Calculated properties

formula & space group & theory & remark & calculated band gap [eV] & measured \\
\hline
tetragonal TaPt₁₂Sn₃ & P4/mmm & r2SCAN & - & 0.00 & - \\
monoclinic Ag₄SCl₂ & P2₁/m & r²SCAN+rVV10 & - & 0.97 & - \\
monoclinic Na₃InBr₄ & P2/c & r²SCAN+rVV10 & - & 3.23 & - \\
monoclinic Eu₄AmO(BO₃)₃ & Cm & HSE06 & - & 0.42 & - \\
orthorhombic LaI₂Cl & Cmcm & HSE06 & - & 3.57 & - \\
CuZn2AlTe4 & I-42m & HSE06 & - & 2.26 & - \\
Cu4CrS4 & I-42m & HSE06 & - & 0.48 & - \\
monoclinic K₂CrU₂Se₆ & C2/m & HSE06 & - & 0.39 & - \\
AgMg2AlS4 & I-42m & GW (G0W0@r²SCAN) & - & 4.07 & - \\
orthorhombic C₆H₄Cl₂CoN₂ & Pnma & r²SCAN+rVV10 & - & 1.61 & - \\
trigonal Rb₂CeCl₆ & P-3m1 & r²SCAN+rVV10 & - & 1.79 & - \\
monoclinic Al₂O₃ & C2/c & r2SCAN & - & 5.43 & Al2O3 (α, R-3c): band gap 8.8 eV (300 K) \\
trigonal Sc₂Ni₃PtGa₂ & P3m1 & r2SCAN & - & 0.00 & - \\
Ag3Au5 & P-1 & r2SCAN & - & 0.00 & - \\
AlGeTe3 & Cmc21 & HSE06 & - & 0.00 & - \\
Rb2NiVS4 & Fddd & HSE06 & - & 1.90 & - \\
Pd4Pt3P2 & P-1 & r2SCAN & - & 0.00 & - \\
tetragonal SrCaO₂ & P4/mmm & HSE06 & - & 4.94 & - \\
Ba2AgAlS4 & P21/c & HSE06 & - & 3.02 & - \\
rhombohedral TlY(BO₃)₂ & R-3 & HSE06 & - & 3.94 & - \\
C13H13ClFNO6 & P21 & HSE06 & - & 3.94 & - \\
HfTi3Zn4 & P4/mmm & r2SCAN & - & 0.00 & - \\
rhombohedral MnTiF₆·6H₂O & R-3 & HSE06 & - & 3.18 & - \\
orthorhombic DyAgZrS₄ & Imma & HSE06 & 4f levels left out & 1.43 & - \\